Simulation summary

| Compound | Symmetry | Case | Theory | Remark | Workfunction [eV] |
|---|---|---|---|---|---|
| L21 InPd₂Sc | - | (110)-oriented surface, 9.2 Å thick film | HISS | - | 4.1 |
| intermetallic Au₂Cu | - | (001) film, ~11 Å thick, outermost Au replaced by Pd | DFT-LDA | - | 5.5 |
| hexagonal zirconium titanium antimonide (ZrTi₆Sb₆) | P6/mmm, no. 191 | (10-11)-oriented surface, 12.9 Å thick film | HSE | - | 4.0 |
| Mg3YSc3 | P63/m | (0001) surface, 10.5 Å film | HSE | - | 3.8 |
| tetragonal intermetallic SrMgIn₃ | I-4m2, no. 119 | (100)-oriented surface, 9.3 Å thick film | optB86b-vdW | - | 3.8 |
| tetragonal intermetallic NiAg₂Al₄ | I4mm, no. 107 | (100)-oriented surface, 4.3 Å thick film | r²SCAN | - | 4.3 |
| cubic cesium technetium bromide (Cs₂TcBr₆) | Fm-3m, no. 225 | (110)-oriented surface, 7.4 Å thick film | r²SCAN | - | 5.5 |
| MgScGa | P63/mmc | (10-10) surface, 12.3 Å film | HSE | - | 3.9 |
| trigonal intermetallic NiAuIn₂ | P-3m1, no. 164 | (10-10)-oriented surface, 3.6 Å thick film | BEEF-vdW | - | 4.2 |
| VFePtPd | I-4m2 | (100) surface, 5.6 Å film | r²SCAN+rVV10 | doubtful | 4.5 |
| orthorhombic intermetallic VRh | Cmmm, no. 65 | (100)-oriented surface, 14.4 Å thick film | r²SCAN | - | 4.6 |
| intermetallic Au₃Cu₂ | - | (001) film, t_film ≈ 13 Å, surface ∥ parent {111}_tet, Ag replacing the outermost Au | r²SCAN | - | 4.1 |